Computed values

NbTa₄Ti (F4̄3m) was studied in RPA@r2SCAN, where its E_f equals 0.22 eV atom⁻¹.
Within HSE06, Sc2CuRh3Si4 (C222) is found to have an E_f of -1.03 eV atom⁻¹.
Within r2SCAN, Be3Zn3SeTe5 (P3m1) is found to have an E_f of -0.54 eV atom⁻¹.
Within PBEsol, Cd₃In₃P₃SSe₂ (Cm) is found to have an E_f of -0.39 eV atom⁻¹.
Au₃In (P6₃/mmc) was studied in r2SCAN, where its E_f equals -0.13 eV atom⁻¹.
Within LDA, CdHgSeTe (P3m1) (remark: doubtful: it includes the strain energy of another functional's geometry) is found to have an E_f of -0.28 eV atom⁻¹.
In2SnO5 (Cmcm) was studied in PBEsol, where its E_f equals -1.63 eV atom⁻¹.
potassium antimony hexafluoride (KSbF₆) (Fm3̄m) was studied in r2SCAN, where its E_f equals -2.78 eV atom⁻¹.
Within LDA, FeMn₂Sn (F4̄3m) (remark: doubtful) is found to have an E_f of 0.11 eV atom⁻¹.
β-MgAgSb (P4/nmm) was studied in r2SCAN, where its E_f equals -0.24 eV atom⁻¹.
SrLaAgAl (F-43m) was studied in WC, where its E_f equals -0.21 eV atom⁻¹.
Pd₈Zn (I4/mmm) was studied in HSE06, where its E_f equals -0.23 eV atom⁻¹.